First-principles data

Q: What does r²SCAN ΔSCF on r²SCAN+rVV10 geometries give for an F atom (bonded to 3 Mo of the surface) of adsorbed atomic F on half-monolayer (2×1) phase of O in triply coordinated sites on Mo(110) (coverage 0.89 per nm²) (remark: not checked against measurements)?
A: The F 1s XPS chemical shift referenced to F bonded to H in the free HF molecule after addition of the adsorbate-free surface's work function is -4.86 eV, the initial-state contribution to the fluorine 1s chemical shift from fluorine bonded to hydrogen in HF vapour, corrected by adding the adsorbate-free substrate's work function is 0.80 eV and the core-hole screening part of the F 1s CLS relative to F bonded to H in an isolated HF molecule, with the pre-adsorption surface work function added to the binding energy is -5.66 eV.

Task: estimate the scalar-relativistic ωB97M-V result for a neutral K atom interacting with a neutral Xe atom in vacuum (lowest electronic state found, classical scattering by the repulsive part of the potential, by centre-of-mass energy) (remark: not checked against measurements).
Answer: diffusion cross section at 100 eV 5.38 Å², diffusion cross section at 300 eV 3.05 Å², diffusion cross section at 1000 eV 1.47 Å² and diffusion cross section at 3000 eV 0.718 Å²

Task: estimate the RPBE//rev-vdW-DF2 result for an adlayer of IrCp on Ir(211) (1.82 nm² cell) (remark: not checked against measurements; lies above a mixture of thinner and denser layers in rev-vdW-DF2).
Answer: average formation energy per adsorbed species at 3.8 per square nanometre, referred to solid iridium and the gases CH4 and H2 6.71 eV

Q: What does r²SCAN+rVV10 give for the reaction CH3* + H* → CH2* + H2(g) (elimination from an adsorbed fragment; the group's H leaves with the other site's H) at an atom of a step's edge and the lower terrace's nearest (C-CH3 and Si-H) on 4H-SiC(0001) with bilayer-height steps and H termination away from the reaction site (2.62 nm² cell)?
A: The TS distance between the two H atoms that become bonded is 0.91 Å, the R(C-H) in the transition-state geometry, bond broken is 1.70 Å, the R(Si-H) in the transition-state geometry, bond broken is 1.84 Å and the lower bound on the imaginary vibrational wavenumber of the transition state is 1124 1/cm.

Q: What does PBEsol + Landauer transport give for the MnP-type NiSi (110) twin boundary with S in place of Ni (2.94 solute atoms per nm²) (remark: the same calculation in r2SCAN missed its lab check on pure metals' clean boundaries; may not be converged)?
A: The Δγ_GB (specific resistance change from the clean GB) is 0.64 fΩ m², the specific resistance (resistance × area) is 1.79 fΩ m², the R̄ is 52.4 % and the G/A (Landauer) is 0.2932 ×10¹⁵ S/m².

Task: estimate the ωB97M-V//ωB97X-D3(BJ) result for gaseous ScCl3(PH3) (name: trichloro(phosphine)scandium).
Answer: E(cation//cation) − E(cation//neutral) -1.09 eV and anion relaxation energy (E_relaxed − E_neutral geometry) -0.67 eV

Task: estimate the r²SCAN ΔSCF on r²SCAN+rVV10 geometries result for a surface Hf atom (bonded to 6 O, and to Cl of the adsorbate; 1.2 Å below the adsorbate-free surface's top heavy atom; one of 2 alike) beside the adsorbed product of the step HfCl3* → HfCl2* + Cl* (earlier: HfCl4 dissociates at its bond to Cl) on bare monoclinic HfO2(-111) (coverage 0.76 per nm²) (remark: its lab check passed, but had no case like this; its calibration, in a metal, may not carry over; the product may have lower forms; less sure for a transition metal in a compound).
Answer: Hf 4f7/2 core-electron binding energy (CEBE) from the adsorbate-free substrate's vacuum level on a scale anchored to one measured line 21.74 eV

Q: What does PBEsol on r²SCAN geometries give for an W atom occupying an Ni site in amorphous Ni50Ta50 (mean over sites) (remark: not checked against measurements; a learned potential made the glass; only 1 site gave a value; sites were chosen for an easy hop of the host's atom)?
A: The vacancy exchange barrier with a neighboring Ni vacancy is 2.58 eV.

Task: estimate the rev-vdW-DF2 + harmonic transition-state theory result for diffusion of H toward the bulk at the Al/Rh-terminated RhAl(110) surface (the most weakly bound atom of an adsorbed layer of 10.6 H atoms/nm² (8 per cell), with the others left on the surface, from its most stable site on the surface to that up to 2.15 Å deep, no tunneling) (remark: not checked against measurements; rough, as the saddle is mainly a motion of other atoms).
Answer: log₁₀ rate constant (s⁻¹) at 200 °C 1.1, log₁₀ rate constant (s⁻¹) at 300 °C 3.2 and log₁₀ rate constant (s⁻¹) at 400 °C 4.6

Task: estimate the harmonic transition-state theory on r²SCAN+rVV10//rev-vdW-DF2 result for dissociation of adsorbed SiCl3N(CH3)2 into adsorbed SiCl2N(CH3)2 and an adsorbed Cl atom on Si-terminated IrSi(011) (axes b < a < c) (remark: the same calculation in rev-vdW-DF2 missed its lab check on barriers).
Answer: log10(k_f/s⁻¹) at 200 °C 8.7, log10(k_f/s⁻¹) at 300 °C 9.3, log10(k_f/s⁻¹) at 400 °C 9.8, log10 of the site-normalized backward rate constant in s⁻¹ at unit coverages, 300 °C -9.0 and log10 of the reaction probability per gas-surface collision at 300 °C 0.0

Q: What does r²SCAN+rVV10 give for an N atom (in C6H19GaN3; bonded to H, 2 C and Ga; donating an H bond to O) of reacted Ga(NMe2)3 (turned into C6H19GaN3 (with H from the slab, on O)) on α-cristobalite SiO2(101) with 4.9 single silanols per nm² (coverage 0.61 per nm²) (remark: other products may be lower)?
A: The interatomic distance between bonded N and H atoms is 1.02 Å, the interatomic distance between bonded N and C atoms is 1.48 Å, the interatomic distance between bonded N and Ga atoms is 2.07 Å, the H···O distance of the donated hydrogen bond is 2.13 Å and the height z (z = 0 at the top heavy atom of the adsorbate-free surface) is 1.2 Å.

Q: What does r2SCAN give for tungsten at the boron position in BN in #216?
A: The d_min(W–N), q = +3 is 1.81 Å, the tungsten displacement from the lattice site in the +3 charge state is 0.04 Å, the d_min(W–N), q = +2 is 1.84 Å, the tungsten displacement from the lattice site in the +2 charge state is 0.02 Å, the d_min(W–N), q = 0 is 1.84 Å and the tungsten displacement from the lattice site in the 0 charge state is 0.18 Å.